Computed values

Hf (space group No. 194), Re impurity by DFT-r2SCAN (remark: this method missed its lab check on differences between solutes) => Q_vac (equilibrium, from the most stable site) 3.33 eV
Ti (space group No. 194), Fe impurity by DFT-r2SCAN (remark: this method missed its lab check on differences between solutes; this route is in doubt) => Q_vac (equilibrium, from the most stable site) 3.05 eV
Au (space group No. 225), Ag impurity by PBEsol on r2SCAN geometries (remark: the same calculation in r2SCAN missed its lab check on differences between solutes) => Q_vac (equilibrium, from the most stable site) 1.35 eV
W (space group No. 223), Hf impurity by PBEsol on r2SCAN geometries (remark: the same calculation in r2SCAN missed its lab check on differences between solutes) => Q_vac (equilibrium, from the most stable site) 6.71 eV
Re (space group No. 194), Na impurity by optB86b-vdW on r2SCAN geometries (remark: the same calculation in r2SCAN missed its lab check on differences between solutes) => Q_vac (equilibrium, from the most stable site) 4.51 eV
Al (space group No. 225), Na impurity by PBEsol on r2SCAN geometries (remark: the same calculation in r2SCAN missed its lab check on differences between solutes) => Q_vac (equilibrium, from the most stable site) 1.22 eV
Zr (space group P63/mmc), dissolved Zn by RPBE on r2SCAN geometries (remark: the same calculation in r2SCAN missed its lab check on differences between solutes) => Q_vac (equilibrium, from the most stable site) 2.78 eV
Ta (space group No. 229), K impurity by optB86b-vdW on r2SCAN geometries (remark: the same calculation in r2SCAN missed its lab check on differences between solutes; may not be converged with the cell's size; this route is in doubt) => Q_vac (equilibrium, from the most stable site) 2.96 eV
Os (space group P63/mmc), dissolved Sc by PBEsol on r2SCAN geometries (remark: the same calculation in r2SCAN missed its lab check on differences between solutes) => Q_vac (equilibrium, from the most stable site) 6.27 eV